| Formula | Symmetry | Functional | Formation energy [eV/atom] |
|---|---|---|---|
| AsVZr | I4/mmm | r²SCAN | -0.98 |
| Nb2S2TaTe4 | P3m1 | r2SCAN+rVV10 | -0.69 |
| GaRuZr | P-62m | r²SCAN | -0.71 |
| Co2FePdSe6 | R3 | r²SCAN | -0.25 |
| Au2Pd8Y | C2/m | r²SCAN | -0.37 |
| C28H40N4O4 | P-1 | r2SCAN+rVV10 | -0.20 |
| MnPdSi | P-62m | r²SCAN | -0.53 |
| Mo4V5 | I4/mmm | r²SCAN | -0.11 |
| Co5GeY12 | Immm | r²SCAN | -0.18 |
| Pd3Sn5Y2 | Cmc21 | r²SCAN | -0.69 |
| Ca3Zn4 | Cmcm | r²SCAN | -0.28 |
| K3Bi5(PO4)6 | C2/c | r²SCAN | -2.18 |
| Fe7GaN2 | Fm-3m | r²SCAN | -0.06 |
| InSr | Pmma | r²SCAN | -0.54 |
| Cr2FeIr | Pmmm | r²SCAN | -0.01 |
| Br8Cd3Cu2 | C2/m | r2SCAN+rVV10 | -0.82 |